[HSE06 with spin–orbit coupling] Zr(PO4)F in C2/c, holes (remark: The holes are so heavy that they may hop rather than move in bands, which the calculation assumes): Seebeck coefficient (1e+18 cm⁻³ doping, 300 K) = 782 μV K⁻¹, Seebeck coefficient (1e+19 cm⁻³ doping, 300 K) = 584 μV K⁻¹, Seebeck coefficient (1e+20 cm⁻³ doping, 300 K) = 385 μV K⁻¹, Seebeck coefficient (1e+21 cm⁻³ doping, 300 K) = 186 μV K⁻¹
[r2SCAN+U and HSE06] GaVO3 in P21/m: maximum polar LO phonon wavenumber = 777 1/cm
[r2SCAN+rVV10] rhombohedral KPaAs₂ in R3̄m, rhombohedral, T/K = 300: median heat-carrier MFP = 42 nm, v_median of heat-carrying phonons = 1.9 km/s, thermal-conductivity-weighted median phonon lifetime = 21 ps
[DFT (r2SCAN)] monoclinic BaIn₂O₄ in P2₁/m, monoclinic: square root of the per-axis mean-square displacement (MSD) of Ba at 298 K = 0.086 angstrom, square root of the per-axis mean-square displacement (MSD) of In at 298 K = 0.069 angstrom, square root of the per-axis mean-square displacement (MSD) of O at 298 K = 0.084 angstrom
[hybrid DFT (HSE06)] Tl3BSe3 in P21/m: optical dielectric constant = 8.51, optical index n = 2.92, birefringence = 0.294, sub-bandgap reflectance = 0.239, electronic polarizability α_e = 32.4 Å³ per formula unit
[PBEsol with spin–orbit coupling] tetragonal LaAu₂Si₂ in I4/mmm, tetragonal: plasma frequency = 4.7 eV, RMS Fermi speed = 0.76 ×10⁶ m/s, N(E_F) for both spins = 0.28 per eV per atom, λ_e-ph = 0.33, λ_tr = 0.35, phonon energy at which the cumulative transport electron-phonon coupling reaches half its total = 8.9 meV
[r2SCAN with spin–orbit coupling] half-Heusler ZrNiGe (remark: The undoped crystal's own electrons and holes change the coefficient by 10 μV/K or more up to 10¹⁸ per cm³ at 600 K and up to 10¹⁹ at 900 K, and the second set's often at heavier doping and lower temperature too. Those values, of which some even have their sign reversed, hang on the gap, and on giving electrons and holes the same relaxation time. HSE06 gives these bands a gap of 0.82 eV): intrinsic carrier conc. (T = 600 K) = 1.1e+17 cm⁻³, intrinsic carrier conc. (T = 900 K) = 2.8e+18 cm⁻³
[HSE06 with spin–orbit coupling] trigonal SnB₂O₃F₂ in P31m, trigonal, valence-band holes: peak thermoelectric power factor per relaxation time at room temperature = 15 ×10¹⁰ W/(m K² s), peak thermoelectric power factor per relaxation time at 600 K = 38 ×10¹⁰ W/(m K² s), peak thermoelectric power factor per relaxation time at 900 K = 51 ×10¹⁰ W/(m K² s)
[DFT (r2SCAN)] cubic hafnium dodecaboride (HfB₁₂) in Fm3̄m, cubic (remark: without LO-TO splitting): top zone-centre optical mode = 1112 1/cm
[DFT (r2SCAN)] Sr2Ag(BO3)2 in C2/m, at 300 K: lattice thermal conductivity along the a axis within a single 100 nm grain = 1.1 W/(m·K), phonon thermal conductivity in the b direction inside one 100 nm grain = 2.8 W/(m·K), lattice thermal conductivity along the c axis within a single 100 nm grain = 2.4 W/(m·K)
[r2SCAN and PBEsol+U] Zn4MnSe4S in Imm2 (remark: signs depend on the cell's orientation): e15 component of the piezoelectric stress tensor = 0.04 C m⁻², e24 component of the piezoelectric stress tensor = -0.07 C m⁻², e31 component of the piezoelectric stress tensor = 0.04 C m⁻², e32 component of the piezoelectric stress tensor = -0.03 C m⁻², e33 component of the piezoelectric stress tensor = 0.00 C m⁻²
[DFT (r2SCAN)] orthorhombic InTa₂F₁₁ in Ibam, orthorhombic (remark: has imaginary modes): optical dielectric constant = 2.34, optical index n = 1.53, birefringence = 0.036, sub-bandgap reflectance = 0.044, electronic polarizability α_e = 18.8 Å³ per formula unit, maximum polar LO phonon wavenumber = 700 1/cm